First-principles data

Within PBEsol+DMFT, PbCrF$_{6}$ (R-3m, no. 166) is found to have a computed band gap of 0.67 eV.
Within MACE-MPA-0 (machine-learned potential), RuCo2NiIrAl5 (Amm2, no. 38) is found to have a lowest optical phonon at the zone centre (negative if imaginary) of 78.20 cm⁻¹.